Formula	Symmetry	Case	Method	Remark	Change in total cell magnetization due to one vacancy [Bohr magnetons]
Ti2PtN	Cmcm	neutral nitrogen vacancy (V(N))	r2SCAN	-	0.00
Fe2Pt	I4_1/amd	neutral iron vacancy (V(Fe))	r2SCAN	-	-2.46
La3YSc4O12	Pm	neutral oxygen vacancy (V(O))	r2SCAN	-	0.00
Ag2GeTeO6	R3	neutral oxygen vacancy (V(O))	r2SCAN	-	0.00
HfSnO4	Cmmm	neutral oxygen vacancy (V(O))	r2SCAN	-	0.00
Ba4Sb2O	I4mm	neutral barium vacancy (V(Ba))	r2SCAN+rVV10	-	0.00
Cr2UO6	P-31m	neutral O vacancy	r2SCAN+U	-	0.00
Ga4GeSb2Te	I-4	neutral Ga vacancy	r2SCAN+rVV10	-	0.00
LaCuTeS	P2_1/c	neutral copper vacancy (V(Cu))	r2SCAN	-	0.00
Ti4N3	Pm-3m	neutral nitrogen vacancy (V(N))	r2SCAN	-	-5.8
Sr3CrN3	P63/m	neutral N vacancy	r2SCAN	-	1
TiTaC2	P4/mmm	neutral carbon vacancy (V(C))	r2SCAN	-	0.00
Y2Ru2O7 pyrochlore	-	neutral oxygen vacancy (V(O))	r2SCAN	-	0.00
CuGeAsTe	R3m	neutral Ge vacancy	r2SCAN	-	0.00
Hg2BeTe3	Cmc2_1	neutral mercury vacancy (V(Hg))	r2SCAN+rVV10	-	0.00
CdZn4S5	R3m	neutral Zn vacancy	r2SCAN	-	0.00
Sr2Bi2S5	Pnma	neutral sulfur vacancy (V(S))	HSE06+D3	-	0.00
chalcopyrite LiInTe2	I-42d	neutral In vacancy	r2SCAN+rVV10	-	1
Mn2SiO4	Pnma	neutral O vacancy	r2SCAN+U	-	0.00
Bi3Ga5O12	Ia-3d	neutral gallium vacancy (V(Ga))	r2SCAN	-	1
La2AgN	Cmcm	neutral N vacancy	r2SCAN	-	1.8
GaTi7N8	Fm-3m	neutral nitrogen vacancy (V(N))	r2SCAN	-	0.00
ordered In0.5Al0.5N	P2_1	neutral aluminum vacancy (V(Al))	r2SCAN	-	1
Al8C3N4	R-3m	neutral nitrogen vacancy (V(N))	r2SCAN	-	0.00
Ba8Bi5Te	I-4	neutral tellurium vacancy (V(Te))	r2SCAN+rVV10	-	0.00
BiCu3S3	P2_12_12_1	neutral bismuth vacancy (V(Bi))	r2SCAN+rVV10	-	0.00
MgCdSn2P4	I-4	neutral cadmium vacancy (V(Cd))	r2SCAN+rVV10	unsure	0.00
NaGeSbTe3	P3m1	neutral Te vacancy	r2SCAN+rVV10	-	0.00
MgTaN2	R-3m	neutral nitrogen vacancy (V(N))	r2SCAN	-	0.00
Tl2HgSiTe4	I-42m	neutral tellurium vacancy (V(Te))	r2SCAN	-	0.00
Sc2GeSe	I4_1/amd	neutral selenium vacancy (V(Se))	r2SCAN+rVV10	-	1
MnIr8	I4/mmm	neutral Mn vacancy	r2SCAN	-	-2.54